Computed values

Si2CGe [R3m], (11-20) surface, 6.8 Å film by DFT-PBE → average nearest-neighbor distance ⟨dNN⟩ 2.015 Å, distance between the top and bottom atomic planes of the slab 6.814 Å, minimum atomic pair distance r_min 1.846 Å
MgCdZn2S4 (11-20) surface [P3m1, no. 156], 7.8 Å film by DFT-PBEsol → valence band maximum below the vacuum level 6.15 eV
BaTi2As2O [P4/mmm], La substituting for Ba, 1 in 4 by DFT-PBE → length of lattice vector a 4.044 Å, lattice constant c 7.220 Å, average distance from the dopant site to its 22 nearest neighbors 3.808 Å, relative change in mean atomic volume -3.011 %
FeSb2 (001) surface [Pnnm, no. 58], 8.3 Å film by DFT-PBE → surface energy 0.96 J/m^2
Ga2SeS [P3m1, no. 156], two-dimensional structure, 2 layers by optB88-vdW → E_vac − E_CBM 3.94 eV
TaSiAs [P4/nmm, no. 129], neutral Si-on-Ta antisite (Si(Ta)), 24-atom cell, from the pure elements by LAK (remark: doubtful: it includes the strain energy of another functional's geometry) → E_f 5.04 eV
ZrN [P6_3/mmc, no. 194] by DFT-PBE (remark: doubtful) → Fermi velocity averaged over the Fermi surface 4.874 10⁵ m/s
2H-SiGe (10-10) surface, 13.6 Å film, hydrogen-capped by DFT-PBE → E_vac − E_CBM 3.63 eV
LuZrAu4 (100) surface [C2/m, no. 12], 17.8 Å film by DFT-PBE (remark: doubtful) → density of states at the Fermi level 0.539 states/eV per atom
Ti4CN3 (11-20) surface [R-3m, no. 166], 7.5 Å film by DFT-r2SCAN → surface energy 3.17 J/m^2
Sn2STe [R-3m], (11-20) surface, 4.3 Å film by DFT-PBEsol → average nearest-neighbor distance ⟨dNN⟩ 2.696 Å, distance between the top and bottom atomic planes of the slab 2.069 Å, minimum atomic pair distance r_min 2.612 Å
ScSe, (001)-oriented slab, about 8 Å thick by DFT-PBEsol → length of lattice vector a 3.813 Å, average nearest-neighbor distance ⟨dNN⟩ 2.609 Å, distance between the outermost atomic planes 5.792 Å
Cs4LiAgV2O8 [Cm, no. 8] by DFT-PBEsol (remark: doubtful) → me* 3.94 m_0
Ta2Nb2AsP3 [C2, no. 5], substitutional Se impurity at the As site (Se(As)), 1 in 4 by DFT-PBEsol (remark: doubtful) → substitution energy E_sub -0.03 eV
TaMoN2 (10-10) surface [P-3m1, no. 164], 9.9 Å film by DFT-PBE (remark: doubtful: it includes the strain energy of another functional's geometry) → surface energy 2.02 J/m^2
TaNb2C3 [P2/m, no. 10], neutral Ta vacancy defect (Vac(Ta)), 24-atom cell, from the pure elements by PET-OMat-S (machine-learned potential) → E_f 4.28 eV